Simulation summary

## free-standing (101)-oriented anatase TiO<sub>2</sub> film (I41/amd, 6 cation layers thick), 2×1 cell, bare, 1 Ca on Ti sites and 1 O vacancy per 39 Å² cell, dopants in the outermost cation layer
r2SCAN+rVV10 results
remark: not checked against measurements
average bond-vector change from doping in cation layer 1, counting from the doped side: 0.49 Å
average bond-vector change from doping in cation layer 2, counting from the doped side: 0.12 Å
average bond-vector change from doping in cation layer 3, counting from the doped side: 0.05 Å
average bond-vector change from doping in cation layer 4, counting from the doped side: 0.02 Å
average bond-vector change from doping in cation layer 5, counting from the doped side: 0.01 Å
average bond-vector change from doping in cation layer 6, counting from the doped side: 0.01 Å

## isolated slab with 6 metal-atom layers built from bulk P21/c HfO<sub>2</sub> in the (-111) orientation, neodymium doping in the outermost cation plane, 2 Nd in place of Hf plus 1 O vacancy per 44 Å², bare surfaces
r2SCAN+rVV10 results
remark: not checked against measurements
average bond-vector change from doping in cation layer 1, counting from the doped side: 0.52 Å
average bond-vector change from doping in cation layer 2, counting from the doped side: 0.08 Å
average bond-vector change from doping in cation layer 3, counting from the doped side: 0.02 Å
average bond-vector change from doping in cation layer 4, counting from the doped side: 0.01 Å
average bond-vector change from doping in cation layer 5, counting from the doped side: 0.00 Å
average bond-vector change from doping in cation layer 6, counting from the doped side: 0.00 Å